First-principles data

Q: What does scalar-relativistic MP2 give for an isolated pair of neutral Mg and As atoms (lowest electronic state found, classical scattering by the repulsive part of the potential, by centre-of-mass energy) (remark: not checked against measurements; less sure, as one determinant describes the pair poorly)?
A: The momentum-transfer cross section (at 100 eV) is 3.08 Å², the momentum-transfer cross section (at 300 eV) is 1.78 Å², the momentum-transfer cross section (at 1000 eV) is 0.885 Å² and the momentum-transfer cross section (at 3000 eV) is 0.404 Å².

Task: estimate the transition-state theory on optB88-vdW//r²SCAN+rVV10 result for the reaction [CH3O3S]* + HfCl4 → Cl* + [CH3O3S]HfCl3* at a full inhibitor layer of methanesulfonic acid (bound by MeSO3H → CH3SO3* + ½ H2; 6.1 per nm²), less one molecule per cell, on bare (110) face of tungsten (in-plane cell area 1.48 nm², pressure of the gas 10 Pa) (remark: not checked against measurements; an unconfirmed saddle; the product can fall back, so it assumes a further step that takes 1 s; with estimated vibrations).
Answer: log10 of the net rate per site in s⁻¹, ignoring competing reactions (150 °C) -7.2, log10 of the net rate per site in s⁻¹, ignoring competing reactions (250 °C) -8.0 and log10 of the net rate per site in s⁻¹, ignoring competing reactions (350 °C) -8.9